Within r2SCAN+rVV10, ZnO (wurtzite), Ca content 50% of cation sites (fully relaxed Zn24Ca24O48 supercell, one special quasi-random structure) is found to have a mean Z*⊥(Zn), perpendicular to c of 2.01 e, an average Born effective charge of Zn along the c axis of 2.01 e, a mean Z*⊥(Ca), perpendicular to c of 2.19 e, an average Born effective charge of Ca along the c axis of 2.33 e, a mean Z*⊥(O), perpendicular to c of -2.10 e and an average Born effective charge of O along the c axis of -2.17 e.